Computed values

compound	space group	system	method	remark	result	lab value
bare (10-10) face of AlN	-	reaction PH3(g) → PH2* + H* (dissociative adsorption; PH2 goes to the Al atom and H to the N atom) at two top atoms that face each other across a trough (bare Al and bare N), in-plane supercell area of 1.23 nm²	HSE06-D3(BJ)//r2SCAN+rVV10	its k-points omit Γ, so the gap may be too wide	calculated HOMO–LUMO gap of the thin slab before reaction (including surface states) 4.16 eV; highest occupied level of the slab relative to the vacuum level before the reaction -6.33 eV; pre-reaction slab LUMO (vs. vacuum) -2.16 eV; calculated thin-slab E_g at the TS including surface states 3.84 eV; calculated electronic gap of the thin slab model with its surface states after reaction and before any product desorbs 3.28 eV	-
amorphous SiBCN with 8% H (modelled as Si28B24N54C8H10)	-	one NO molecule, at one cell's bottleneck, in a ring of 2 Si, 5 B, 2 C and 5 N atoms, centred 1.23 Å from the nearest atom of the undisturbed glass, closest contact O to H 1.81 Å, at the transition state	r2SCAN+rVV10	the glass is a bond-switching model; the search can miss sites where the gas takes an electron or reacts; for the intact gas, which may also react with the glass	QTAIM charge of the molecule -0.17 e; spin moment on the molecule normalized to the free-molecule value 0.94; molecular bond length 1.183 Å; maximum displacement d_max of any glass atom 0.72 Å; E_strain (glass) 0.56 eV	-
4H-SiC	-	Ta on the Si site, 4H polytype, charge 0, spin 1/2, on the quasi-cubic site of Si, about C1 symmetry, nucleus: Si with 4 C at 1.87 to 1.90 Å, 3.21 Å from the atom with the most spin	hybrid DFT (HSE06)	not fully relaxed; the isotropic part lacks core polarization	²⁹Si isotropic hf coupling (A_xx + A_yy + A_zz)/3 -66.2 MHz; axial spin-dipolar term b of the ²⁹Si A-tensor (A∥ = a_iso + 2b) -2.74 MHz	-
the reaction NH3* + Br* → NH2* + HBr* on Mo(321) precovered with 6.3 Br per nm²	-	1.11 nm² cell	r2SCAN+rVV10//rev-vdW-DF2	the same calculation in rev-vdW-DF2 missed its lab check on clean surfaces' barriers	reverse E_a relative to isolated adsorbed products 0.42 eV	-
amorphous In-Zn oxide (In:Zn = 2:1)	-	O atom (bonded to 3 In and 1 Zn; 2.99 Å from the defect) at two interstitial H from a split H2 (charge 0; as one H on metal and a hydroxyl; the metals nearest to either H are Zn at 1.6 Å, Zn at 2.4 Å, In at 2.5 Å, Zn at 2.6 Å and In at 2.7 Å)	LAK on r2SCAN geometries	such values missed their lab check; a learned potential made the glass; the sign means little, as η is near 1	¹⁷O NMR quadrupolar coupling parameter C_Q -1.47 MHz	-
the reaction ZrHCp2Cl* + H* → ZrCp2Cl* + H2* on Al-terminated D023-ZrAl3(110)	-	-	r2SCAN+rVV10//rev-vdW-DF2	this method puts whole depositions too far uphill	reaction energy at infinite separation of the adsorbed species 0.83 eV	-
amorphous-phase InGaZnO4	-	O atom (bonded to 1 In and 2 Ga; 3.75 Å from the defect) at an O vacancy with one H 3.5 Å away (charge -1; as H on metal; the missing O was bonded to 3 In and 1 Ga; the metals nearest to the vacant site are In at 1.6 Å, In at 1.8 Å, In at 2.2 Å, Zn at 3.5 Å and Ga at 3.6 Å)	DFT (r2SCAN)	not checked against measurements; a learned potential made the glass; metals trap two of the electrons, and in HSE06 such forms are almost never as stable as charge +1; without the cell's charged background, about 0.2 eV higher per unit of positive charge; with the core hole its sign may differ	initial-state O 1s binding energy relative to the average for oxygen in the defect-free film 0.05 eV; O 1s binding energy shift in the initial-state approximation, relative to the same atom without the defect -0.19 eV	-
Si(100)-(2×1):H with H–Si–Si–H dimers	-	C atom (in C9H17N2Zr; bonded to H, 2 C and Zr; one of 5 alike) of the adsorbed product of the step Si-H* + ZrCp(NMe2)3 → Si-Zr(C5H5)(NMe2)2* + HNMe2, coverage = 0.85/nm2	r2SCAN+rVV10	the product may have lower forms	C-H bond distance 1.08 Å; shortest C–C bond 1.41 Å; largest bond length d(C–C) 1.42 Å; C-Zr bond distance 2.51 Å; height relative to the topmost heavy atom of the surface before adsorption 3.8 Å	-
non-crystalline In–Ga–Zn oxide with [In]:[Ga]:[Zn] = 2:3:1	-	Zn atom (bonded to 4 O at 1.98 to 2.03 Å), sample 5, generated by quenching, no defect introduced	HSE06 on r2SCAN geometries	such values missed their lab check; a learned potential made the glass; the sign means little, as η is near 1	zinc-67 quadrupolar coupling C_Q 13.8 MHz	-
NbN	Fm-3m	under a constant hydrostatic tension of 2 GPa, in shear on (110) along [1-10], other stresses relaxed, stress and strain counted from the hydrostatic state	DFT (r2SCAN)	in r2SCAN the structure is unstable, or nearly so, even before it's strained	Nb-N bond length (most elongated bond of this type) under a shear strain of 0% 2.210 Å; Nb-N bond length (most elongated bond of this type) under a shear strain of 1.4% 2.226 Å; Nb-N bond length (most elongated bond of this type) under a shear strain of 3.5% 2.252 Å; Nb-N bond length (most elongated bond of this type) under a shear strain of 7% 2.299 Å; Nb-N bond length (most elongated bond of this type) under a shear strain of 10.5% 2.353 Å; Nb-N bond length (most elongated bond of this type) under a shear strain of 14% 2.413 Å	-
an extra O atom in amorphous Ti35Si22N43	-	in one cell, at the most stable site, with nearby atoms Si 1.67, Si 1.70, Ti 2.27 Å away	DFT (r2SCAN)	a most stable site has a host atom moved to another place, and a lower one may have been missed; a learned potential made the glass	QTAIM charge on O -1.65 e; partial atomic volume Ω_O (rough estimate) 5.8 Å3; largest displacement of any host atom (here N) 3.10 Å	-
hexagonal La2O3(0001) hydroxylated to 10.0 OH groups/nm²	-	surface O atom (bonded to 2 La, and to Ta of the adsorbate; 0.1 Å above the adsorbate-free surface's top heavy atom) beside the adsorbed product of the step O-H* + Ta(NMe2)5 → O-Ta(NMe2)4* + HNMe2, coverage = 0.83/nm2	PBEsol ΔSCF on r2SCAN+rVV10 geometries	its lab check passed, but had no case like this; one of several forms of this termination; the surface is metastable, as it has a lower form; the product may have lower forms; a little less sure, as it converged slowly	O 1s BE (vs. E_vac of the adsorbate-free surface, one-point calibration to experiment) 532.99 eV	-
hexagonal GaN	-	Hg on the Ga site, charge 0, spin 1/2, about Cs symmetry, nucleus: N with 3 Ga at 1.94 to 1.95 Å and 1 Hg at 2.32 Å, with the most spin	hybrid DFT (HSE06)	-	atomic p spin population ρ_p (PAW sphere) 0.397 electrons	-
Ta2AlC	P6_3/mmc, no. 194	Nb diffusion via vacancies, on the Al sublattice, in a pair with one Al vacancy	optB86b-vdW on r2SCAN geometries	the same calculation in r2SCAN missed its lab check; diffusion in real samples may be far faster	equilibrium-vacancy diffusion activation energy with μ_Al set to bulk Al 4.19 eV	-
gaseous MoBr	-	name: molybdenum monobromide	binary-encounter-Bethe (BEB) theory on G0W0 levels//ωB97X-D3(BJ)	not checked against measurements	electron-impact TICS at 70 eV 11.6 Å²; electron-impact TICS at 100 eV 10.8 Å²; electron-impact TICS at 200 eV 8.14 Å²; electron-impact TICS at 500 eV 4.62 Å²; electron-impact TICS at 1000 eV 2.76 Å²	-
single Ga atom adsorbed on monolayer MoTe2	-	-	rev-vdW-DF2	the same calculation in r2SCAN+rVV10 missed its lab check on barriers	hopping diffusion barrier E_hop along the lowest-barrier direction 0.137 eV	-
GaSb(110) clean surface	-	reaction PH2C(CH3)3(g) → PHC(CH3)3* + H* (dissociative adsorption; PHC(CH3)3 goes to the Ga atom and H to the Sb atom) at two bonded surface atoms (bare Ga and bare Sb), A = 1.58 nm² per surface cell	r2SCAN+rVV10	-	change in activation energy on including ZPE, with the adsorbed state as the initial state -0.13 eV; difference in zero-point energy between the transition state and the separated reactants -0.10 eV; ΔZPE_ads before reaction 0.03 eV; ΔZPE of reaction (separated reactants → product) -0.05 eV	-
W(701) slab	Im-3m, no. 229	non-reconstructed, misoriented from the (100) plane	LDA on rescaled PBEsol geometries	not checked against measurements	specific surface energy 4.36 J m-2	W (Im-3m): mean surface energy = 2.8 J/m² (solid-vapor surface)
Sn-doped antipolar orthorhombic Pbca Hf0.5Zr0.5O2 with 6.25% of the cation sites occupied by Sn	-	epitaxially strained to the (001) plane of the polar phase at +2% biaxial strain, in its own lowest-energy orientation, single Hf15Zr15Sn2O64 SQS	r2SCAN+rVV10	-	cell volume divided by the number of cation sites 33.94 Å3; average biaxial film stress σ_f (compressive negative) 7.9 GPa	-
clean (111) surface of iridium	-	Cl atom (bonded to 3 Ir of the surface; one of 2 alike) of the adsorbed product of the step WCl4* → WCl3* + Cl* (earlier: WCl5 dissociates at its bond to Cl), coverage = 0.98/nm2	r2SCAN+rVV10	the product may have lower forms	shortest adsorbate–surface Cl–Ir distance 2.44 Å; longest adsorbate–surface Cl–Ir bond 2.57 Å; height relative to the topmost heavy atom of the surface before adsorption 1.9 Å	-
periclase (MgO)	-	defect pair of F on the O site and Ti on the Mg site, charge +1, spin 1, about C4v symmetry, nucleus: F with 5 Mg at 2.10 to 2.22 Å and 1 Ti at 2.24 Å, part of the defect, 2.24 Å from the atom with the most spin	r2SCAN on HSE06 geometries	in a test radical the isotropic part was over 25% off the all-electron value	a_iso(¹⁹F) 22.6 MHz; anisotropic ¹⁹F hyperfine constant b (A∥ = a + 2b) -8.28 MHz	-
diffusion of the pair of substitutional Pt and a vacancy on Ni sites along the Σ5 (310)[001] symmetric tilt grain boundary in CsCl-type NiAl	-	-	RPBE	not checked against measurements	point-defect segregation energy from bulk NiAl (negative if exothermic) -0.46 eV	-
interstitial H near the Si3N4/Al0.25Ga0.75N interfaces on both polar faces	-	interface 2: Si3N4 on N-face Al0.25Ga0.75N(000-1), distance into amorphous Si3N4: 0.1 Å, coordination at charge +1: 1 N, at charge -1: 1 Si	hybrid DFT (HSE06)	one site in one model; includes a wider rearrangement of the stack; its depth differs with its charge; this method missed its lab check	+1/-1 trap level above the Al0.25Ga0.75N valence band edge 3.49 eV; trap depth below the Al0.25Ga0.75N conduction band edge, +1/-1 transition 0.23 eV; +1/-1 trap level above the valence band edge of amorphous Si3N4 3.00 eV; E_C − E_t (+1/-1, a-Si3N4) 1.45 eV	-
amorphous Ga-Zn mixed oxide with a molar Ga-to-Zn ratio of 1:2	-	O atom (bonded to 1 Ga and 3 Zn; 2.94 Å from the defect) at an O vacancy holding one H (charge +1; as H on metal; the missing O was bonded to 1 Ga and 3 Zn; nearest metals Ga at 1.8 Å, Zn at 2.3 Å, Zn at 2.4 Å, Zn at 2.5 Å and Zn at 3.6 Å)	DFT (r2SCAN)	not checked against measurements; a learned potential made the glass; without the cell's charged background, about 0.2 eV higher per unit of positive charge; with the core hole its sign may differ	initial-state O 1s binding energy relative to the average for oxygen in the defect-free film 0.44 eV; O 1s binding energy shift in the initial-state approximation, relative to the same atom without the defect -0.02 eV	-